Simulation summary

rhombohedral Na2ZrTeO6 (R-3, #148) by r²SCAN -> volume 11.9 Å³ per atom